{"compound": "AB-type thermal ALD of Ir on the Ir(111) surface (A = Ir(hfac)(CO)2, B = (CH3)2NNH2)", "system": "doses: 10 Pa for 2 s then 100 Pa for 10 s, with 5 s purges, hfac: hexafluoroacetylacetonate", "method": "a mean-field microkinetic model on r2SCAN+rVV10//rev-vdW-DF2 (worse than guessing on published processes)", "remark": "this model missed its lab check; the model has no sink for the precursor's carbon, so any that stays limits growth; self-limited growth, with solid C favoured", "net Ir growth per cycle (200 °C) [atoms/nm²]": 0.16, "net Ir growth per cycle (300 °C) [atoms/nm²]": 2.2, "net Ir growth per cycle (400 °C) [atoms/nm²]": 0.21}